DFT-LDA predicts that tetragonal CHN (at 4.5 GPa) (remark: without LO-TO splitting) has a top zone-centre optical mode of 2808 cm^-1.